First-principles data

1. KRh2SbAs in I4mm: r2SCAN meta-GGA wavelength (dip in reflectance) 400 nm, reflectance (dip in reflectance) 35 %
2. K3LiTe2 in Ibam: r2SCAN+rVV10 mean Bader charge (K) 0.77 e, mean Bader charge (Li) 0.88 e, mean Bader charge (Te) -1.60 e
3. FeV(PO4)2(OH)2 in P-1: HSE06 hybrid DFT sizes of the largest moments within atomic spheres (Fe) 4.09 μB
4. Rb2Zn3PtF12 in R-3m: r2SCAN meta-GGA calculated least direct gap with spin-orbit coupling 2.36 eV